Calculated properties

With DD-PBE0 on HSE06 geometries, we obtain for the phosphorus-oxygen pair (PSi–ON) in β-silicon nitride in P6_3/m (charge -1, spin 1/2, on the N site with 3 Si at a mean 1.73 Å, about C1 symmetry, nucleus: N with 2 Si at 1.64 to 1.65 Å, 2.45 Å from the atom with the most spin) (remark: this charge is never the stable one) an a_iso(¹⁴N) of 35.4 MHz, a ¹⁴N anisotropic hyperfine constant b (A∥ = a + 2b) of 4.54 MHz, a ¹⁴N NQCC of -1.34 MHz and a Voronoi spin population of the atom of 0.103 electrons. Calculations on a native nitrogen interstitial (N_i) in GaN (gallium nitride) (charge 0, spin 1/2, about Cs symmetry, nucleus: N with 4 Ga at 1.92 to 1.97 Å, 3.77 Å from the atom with the most spin, mean of 2 alike) with DD-PBE0 on HSE06 geometries yield an a_iso(¹⁴N) of 5.11 MHz, a ¹⁴N anisotropic hyperfine constant b (A∥ = a + 2b) of 1.37 MHz, a ¹⁴N NQCC of -0.69 MHz and a Voronoi spin population of the atom of 0.024 electrons. Calculations on a native nitrogen interstitial (N_i) in AlN (aluminum nitride) (charge 0, spin 1/2, about Cs symmetry, nucleus: N with 4 Al at 1.86 to 1.91 Å, 2.8 Å from the atom with the most spin, mean of 2 alike) with HSE06 yield an a_iso(¹⁴N) of 2.92 MHz, a ¹⁴N anisotropic hyperfine constant b (A∥ = a + 2b) of 0.95 MHz, a ¹⁴N NQCC of -0.51 MHz, an asymmetry parameter of the electric-field-gradient (EFG) tensor of 0.16, a Voronoi spin population of the atom of 0.015 electrons and a l = 0 projected spin population in the atom's PAW sphere of 0.001 electrons. Calculations on a vacancy of O next to a vacancy of Si in Si2N2O in Cmc21 (charge -1, spin 1/2, about C1 symmetry, nucleus: N with 3 Si at 1.71 to 1.76 Å, 2.66 Å from the atom with the most spin) with r²SCAN on HSE06 geometries (remark: in a test radical the isotropic part was over 25% off the all-electron value) yield an a_iso(¹⁴N) of 8.56 MHz and a ¹⁴N anisotropic hyperfine constant b (A∥ = a + 2b) of 2.60 MHz.